orthorhombic Cr3C2 [Cmcm, #63] was studied in HSE12, where its D(E) averaged from about 0.2 eV below to about 0.2 eV above E_F equals 0.362 states/eV per atom.